Calculated properties

Compound  Case  Functional  Remark  Most stable charge state [e]
Mo atom inserted into amorphous SiOCN containing 11% H  Fermi level in the centre of the gap  DD-PBE0 on r²SCAN geometries  not checked against measurements; the glass is a bond-switching model; no lower charge was tried  0.00